Calculated properties

amorphous In-Ga oxide (In:Ga = 3:1), O atom (bonded to 3 In and 1 Ga; 2.94 Å from the defect) at an O vacancy holding two H (charge +2; as one H on metal and a hydroxyl; the missing O was bonded to 3 In; nearest metals In at 1.8 Å, In at 2.2 Å, In at 2.3 Å, In at 3.7 Å and In at 3.7 Å); r2SCAN meta-GGA (remark: such values missed their lab check; a learned potential made the glass); ¹⁷O quadrupolar coupling constant C_Q: -2.47 MHz; EFG tensor asymmetry: 0.72
second intermediate in the aqueous cleavage of the Si-N bond of Si(NH2)3-NHBH2 (a cluster model of SiBN) by HF with H3O⁺, 3 further explicit waters, etchant at 1 mol/L, its parts already together, associative path; at this point: adduct; ωB97M-V/SMD//B3LYP-D4; Wiberg bond order between the central Si and the leaving N: 0.69; central Si atomic charge (IAO): 1.76 e; q_IAO(leaving N): -0.95 e; new-bond Si–O Wiberg index: 0.71
gaseous Nb(NtBu)(NEt2)⁻, doublet, anion of: (tert-butylimido)(diethylamido)niobium; B2GP-PLYP-D3(BJ)//ωB97X-D3(BJ) (remark: a ground state's spin is unsure); ΔE_elec (quartet − doublet): 0.01 eV
gas-phase dissociative electron attachment e⁻ + GeH2(tBu) → GeH2 + tBu⁻; PBE0-D3(BJ)//ωB97X-D3(BJ) (remark: not checked against measurements); thermodynamic energy threshold E_thr at 0 K: 2.03 eV
TiSi2 (space group Fddd, #70), C atoms randomly occupying interstitial sites, concentration of 6.2 per 100 host sites; r2SCAN on PBEsol geometries (remark: a cell changed shape, which a film might not allow); approximate Ti share of the projected DOS at the Fermi level: 80 %; approximate Si share of the projected DOS at the Fermi level: 17 %; approximate C share of the projected DOS at the Fermi level: 3 %
W (space group Im-3m, #229), shear plane (112), shear direction [11-1], remaining stresses zero; r2SCAN meta-GGA (remark: past the first instability in r2SCAN); min. W-W distance at max. stress (neighbors defined at zero strain): 2.66 Å; d_max(W–W) at peak stress over the neighbour pairs of the undeformed lattice: 3.50 Å
gas-phase reaction Be(NEt2)2 → BeH(NEt2) + EtN=CHMe; ωB97M(2)//PBE0-D3(BJ) (remark: not checked against measurements); ΔH(298 K) of reaction: 168.0 kJ/mol
bare Ta(110), C atom (in C8H10O2Ru; bonded to O and Ru, and to 3 Ta of the surface; one of 2 alike) of the adsorbed product of the step Ru(dmbd)(CO)3 → Ru(dmbd)(CO)2* + CO* (dmbd = 2,3-dimethylbutadiene), coverage 0.81 per nm²; r2SCAN on r2SCAN+rVV10 geometries (remark: the product may have lower forms); Bader atomic charge q(C) in the electronic ground state: -0.37 e; QTAIM charge of C in the presence of the core hole, including the hole's charge: -0.78 e; change in adsorbate Bader electron population from the ground state to the core-hole state (overestimates electron transfer): 1.01
α-quartz SiO2 (space group P3221), vacancy of Si, charge -3, spin 1/2, about C1 symmetry, nucleus: O with 2 Si at 1.58 to 1.82 Å, part of the defect, 2.97 Å from the atom with the most spin; HSE06 hybrid DFT (remark: HSE06, which gave the structure, may spread the hole too far); principal component of A(¹⁷O) with the smallest absolute value: 0.18 MHz; oxygen-17 hyperfine interaction tensor eigenvalue with the middle absolute value: 0.86 MHz; ¹⁷O principal hyperfine coupling constant (largest in magnitude): 0.88 MHz; core correction A_1c to the ¹⁷O Fermi-contact hyperfine coupling: -0.07 MHz
baddeleyite-type HfO2, Ni substitutional on Hf, charge +1, spin 1/2, about C1 symmetry, nucleus: O with 3 Hf at 2.04 to 2.17 Å, 2.79 Å from the atom with the most spin; r2SCAN on HSE06 geometries (remark: a lower, rearranged state exists; the ground state is unsure; in a test radical the isotropic part was over 25% off the all-electron value); a_iso(¹⁷O): -9.17 MHz; ¹⁷O dipolar hyperfine coupling T (A∥ = a_iso + 2T): -8.06 MHz
aqueous cleavage of the Sn-O bond of Sn(OH)3-OSn(OH)3 (a cluster model of SnO2) by oxalic acid, plus 3 explicit H2O, etchant conc. 1 M, route beginning with attachment of the incoming group to the metal; PBE0-D3(BJ)/SMD//B3LYP-D4 (remark: this method missed its lab check; rough, as its top isn't a saddle; the metal has fewer neighbors than in many solids, so may react far more easily than its film; the metal may hold too few waters; ωB97M-V's barriers on metals are below measured ones; forms with a further bridge, which can be much lower, were left out); largest free energy barrier at 25 °C measured from the reactants or any preceding minimum: 53.4 kJ/mol; log10 of the pseudo-first-order Eyring rate constant per bond in s⁻¹ at 25 °C and 1 mol/L etchant: 3.4
amorphous Al2O3 surface bearing 7.2 OH groups per nm², reaction [C6H6N]* + AlMe2(OiPr) → Me* + [C6H6N]AlMe(OiPr) (AlMe2(OiPr) = isopropoxodimethylaluminium) at a full inhibitor layer of aniline (bound by aniline + OH* → C6H6N* + H2O; 4.5 per nm²), at a gas pressure of 10 Pa, in a 1.11 nm² simulation cell; transition-state theory on r2SCAN+rVV10 (remark: not checked against measurements; a higher saddle may lie on the way; an unconfirmed saddle; one patch of a glass that a learned potential made; the slab has a lower form; with estimated vibrations); log10 of the site-normalized net reaction rate in s⁻¹ at 150 °C, with competing channels neglected: -32.4; log10 of the site-normalized net reaction rate in s⁻¹ at 250 °C, with competing channels neglected: -27.2; log10 of the site-normalized net reaction rate in s⁻¹ at 350 °C, with competing channels neglected: -23.6
hydrogen-passivated Si(110) surface with one H per outermost Si atom, Mo atom (in Cl2HMoO2; bonded to 2 O, H and 2 Cl) of reacted MoO2Cl2 (turned into Cl2HMoO2 (with H from the slab, on Si)), surface coverage 0.80 nm⁻²; PBEsol ΔSCF on r2SCAN+rVV10 geometries (remark: its lab check passed, but had no case like this; its calibration, in a metal, may not carry over; other products may be lower; less sure, as electrons probably drifted into a level that the hole pulls down; less sure for a transition metal in a compound); Mo 3d5/2 binding energy (referenced to the vacuum level of the adsorbate-free surface, calibrated to one measured line): 235.34 eV
HfO2 on In-terminated InAs(001), O atom (bonded to 1 Hf at 2.05 Å and 2 In at 2.10 to 2.13 Å; at the interface) in a stack; PBEsol ΔSCF on HSE06 geometries (remark: atoms' shifts narrowly missed their lab check; one small model of the interface); ΔE_B(O 1s) referenced to the average line position inside the a-HfO2 layer: -0.46 eV; initial-state component of the oxygen 1s chemical shift from the mean peak position inside the amorphous HfO2: 0.12 eV; final-state term of ΔE_B(O 1s) relative to the mean line inside the a-HfO2: -0.58 eV
gaseous GeH2(NMe3), name: dihydrido(trimethylamine)germanium; binary-encounter-Bethe (BEB) theory on Hartree-Fock orbitals with an ωB97M-V threshold (remark: not checked against measurements); maximum of the total ionization cross section σ_ion(E) for electron collisions: 15.2 Å²; electron energy at the ionization cross section maximum: 66 eV
a-In–Ga–Zn–O with cation ratio In:Ga:Zn = 2:1:1, O atom (bonded to 2 In and 1 Zn; to 2 In, 1 Ga and 1 Zn without the defect; 3.82 Å from the defect) at interstitial H (charge +1; as a hydroxyl; nearest metals In at 2.5 Å, Ga at 2.7 Å, In at 2.7 Å, In at 2.8 Å and In at 3.1 Å); r2SCAN meta-GGA (remark: not checked against measurements; a learned potential made the glass; without the cell's charged background, about 0.2 eV higher per unit of positive charge; with the core hole its sign may differ); ΔE_B(O 1s, initial state) with respect to the pristine-film O average: -0.31 eV; initial-state O 1s core-level binding energy shift relative to the same atom in the defect-free structure: -0.04 eV
Pt_3/MgO(100) (clean surface), energetically best mounded or standing shape; r2SCAN+rVV10; smallest Pt-Pt separation within the cluster: 2.41 Å; shortest distance to a surface O atom: 2.07 Å; total Bader charge of the cluster: -0.56 e; sum of the Hirshfeld spin moments of the cluster atoms: 1.9 Bohr magnetons; adhesion energy from a single-point free-cluster reference at the supported geometry (positive if bound): 3.78 eV
cubic GaP, Mo substitutional on Ga, [defect] = 1×10²⁰ cm⁻³, q = -1, ignoring scattering from mobile carriers; HSE06 (partly with r2SCAN force constants) + T-matrix and Boltzmann transport (remark: the same calculation in r2SCAN missed its lab check on dopants that give free carriers; the defect's scattering is probably a little low; from a small supercell, whose images affect the defect strongly); lattice thermal conductivity suppression (1 − κ_L/κ_L,0) at 300 K: 25 %; 300 K thermal resistivity rise due to defects: 3.0 m K/kW
gaseous Mo(C4H6)⁻, sextet, anion of: (butadiene)molybdenum; B2GP-PLYP-D3(BJ)//ωB97X-D3(BJ) (remark: the doublet is spin-contaminated, so the true gap may differ much; a ground state's spin is unsure); electronic energy of the doublet state relative to the sextet state: -0.08 eV
a-GaZnO (Ga:Zn = 1:5), O vacancy holding one H (charge -1; with two electrons trapped on metals); r2SCAN meta-GGA (remark: not checked against measurements; a learned potential made the glass; without the cell's charged background, about 0.2 eV higher per unit of positive charge; with the core hole its sign may differ; some sites may ionize in a larger cell; most sites are probably less stable than at charge +1); initial-state O 1s BE shift (avg. over O within 4 Å of the defect vs. same atoms without it, avg. of 6 sites): -0.10 eV; initial-state O 1s BE shift (avg. over O within 4 Å of the defect vs. same atoms without it, min. of 6 sites): -0.33 eV; maximum over 6 defect sites of the mean initial-state O 1s core-level binding-energy shift of O atoms within 4 Å of the defect, relative to the same atoms without the defect: 0.10 eV
ZnInGaO4 (space group R3m, #160), P substitutional on Zn, ordered structure, charge state +3, phonon-carrier scattering neglected, defect concentration 1×10²⁰ cm⁻³, directionally averaged; r2SCAN + T-matrix and Boltzmann transport (remark: this method missed its lab check on dopants that give free carriers; the defect's scattering is probably a little low; the real, disordered material conducts heat much less well; probably a little high, from the phonon mesh); lattice thermal conductivity suppression (1 − κ_L/κ_L,0) at 300 K: 33 %; 300 K thermal resistivity rise due to defects: 20 m K/kW
gas-phase protolysis Si(CH3)3(N(CH3)2) + HCl → SiCl(CH3)2(N(CH3)2) + CH4; ωB97M-V//ωB97X-D3(BJ); molar reaction enthalpy Δ_rH at T = 298 K: -122.7 kJ/mol; reaction Gibbs energy Δ_rG at 100 °C and 1 bar: -119.4 kJ/mol; reaction Gibbs energy Δ_rG at 200 °C and 1 bar: -118.2 kJ/mol; reaction Gibbs energy Δ_rG at 300 °C and 1 bar: -116.8 kJ/mol; reaction Gibbs energy Δ_rG at 400 °C and 1 bar: -115.3 kJ/mol
H2S adsorbed on a free monolayer of MoS2, with one top S in 16 missing, coverage 0.72 per nm², intact; RPA+rSE@PBEsol//r2SCAN+rVV10 (remark: not checked against measurements; probably bound too strongly, as single excitations are large); E_ad (negative values indicate attraction to the surface): -0.07 eV
Ir(CH2CHCH2)(CO)2* → Ir(CH2CHCH2)(CO)* + CO* on Ir(111); rev-vdW-DF2 (remark: this method missed its lab check); activation energy (E_a) relative to the adsorbed reactant state: 0.28 eV
the reaction NbF5* + Si* → NbF4* + SiF* on Si-terminated NbSi2(10-12); optB88-vdW//rev-vdW-DF2 (remark: the same calculation in rev-vdW-DF2 missed its lab check); E_TS − E_IS, with the reactants adsorbed separately as the initial state: 0.73 eV
the gas-phase reaction cyclo[CH(CH2CH3)CH2CH2CH2CH2] → cyclo[CH(CH2)CH2CH2CH2CH2] + CH3; ωB97M-V//PBE0-D3(BJ) (remark: not checked against measurements); enthalpy change for the reaction at 298 K: 375.1 kJ/mol
a-InGaO (In:Ga = 1:5), O atom (bonded to 1 In and 2 Ga; 3.80 Å from the defect) at an O vacancy holding one H (charge -1; as H on metal; the missing O was bonded to 1 In and 3 Ga; nearest metals Ga at 1.5 Å, Ga at 2.1 Å, Ga at 2.1 Å, In at 2.3 Å and In at 3.5 Å); r2SCAN meta-GGA (remark: such values missed their lab check; a learned potential made the glass; metals trap two of the electrons, and in HSE06 such forms are almost never as stable as charge +1); ¹⁷O quadrupolar coupling constant C_Q: 5.82 MHz; EFG tensor asymmetry: 0.11
a-GaZnO (Ga:Zn = 1:2), O atom (bonded to 1 Ga and 3 Zn; 3.12 Å from the defect) at an O vacancy (charge +2; the missing O was bonded to 2 Ga and 2 Zn; nearest metals Zn at 1.6 Å, Zn at 2.1 Å, Ga at 2.4 Å, Ga at 2.9 Å and Zn at 3.1 Å); LAK on r2SCAN geometries (remark: such values missed their lab check; a learned potential made the glass; includes a lasting rearrangement of the glass); ¹⁷O quadrupolar coupling constant C_Q: -2.55 MHz
amorphous MoO3 with 4.1 OH per nm² (a model of molybdenum's native oxide), reaction O-H* + MoCp2H2 → O-MoH2(C5H5)* + CpH (MoCp2H2 = bis(cyclopentadienyl)dihydridomolybdenum), 1.46 nm² cell; optB88-vdW//r2SCAN+rVV10 (remark: not checked against measurements; one patch of a glass that a learned potential made); energy of the separated products relative to the separated reactants: -0.55 eV; overall reaction energy, separated reactants to separated products (annealed surface): -0.50 eV
interstitial hydrogen in amorphous indium gallium zinc oxide (In:Ga:Zn = 5:1:6), 162-atom model no. 7, E_F = E_CBM, chemical potential from ½H2; DD-PBE0 (remark: a learned potential made the glass; not checked against measurements; includes a lasting rearrangement of the glass); energy of formation at the most favourable site as a hydroxyl group with two neighbouring trapped electrons (charge -1): -0.48 eV
clean Si(001)-2x1, reaction SiH3CH3(g) → SiH2CH3* + H* (dissociative adsorption; SiH2CH3 goes to the P atom and H to the Si atom) at the two atoms of one dimer (bare Si and bare P), 2.36 nm² surface cell; transition-state theory on rev-vdW-DF2//r2SCAN+rVV10 (remark: r2SCAN+rVV10 missed its lab check on barriers); log10 of the surface reaction rate constant in s⁻¹, starting from the adsorbed state, at 800 °C: 10.5
ionization of [Zr(C2H3O2)(OH)3(H2O)2] in water to its conjugate base [Zr(C2H3O2)(OH)4(H2O)]⁻ and H⁺, ligand, in any protonation state: acetate; LC-ωPBE-D3(BJ)/SMD//B3LYP-D4 with no outer waters and a literature proton hydration energy (remark: the same calculation in ωB97M-V/SMD missed its lab check; the method's mean absolute error on like measurements is 4.1 log units); negative base-10 logarithm of the acid dissociation constant at 25 °C: 9.1